Computed values

Calculations on an O vacancy in an Mo(110)/monoclinic HfO₂(010)/Mo(110) stack (interface 1, m-HfO₂ side, 9.2 Å from the electrode's surface plane, site bonded to 4 Hf, 9.4×10¹³ /cm²) with LAK (remark: one site in one model) yield a formal charge state of the defect at the electrode's E_F of 0.00 e and a ΔN_Bader of the electrode due to the defect (positive for electrons gained) of 0.00.
Calculations on F interstitial in a stack of amorphous HfO₂ between two TiN(001) electrodes (distance 9.1 Å to the electrode's outermost atomic plane, interface 2, in the a-HfO₂ layer, 8.6×10¹³ cm⁻²) with DFT-r2SCAN (remark: one site in one model; the defect moves or rebonds away from this site) yield a formal charge state of the defect at the electrode's E_F of -1 e, a ΔN_Bader of the electrode due to the defect (positive for electrons gained) of -0.39, a Bader charge on F of -0.81 e and a minimum bond length at the F atom (F–Hf bond) of 2.140 Å.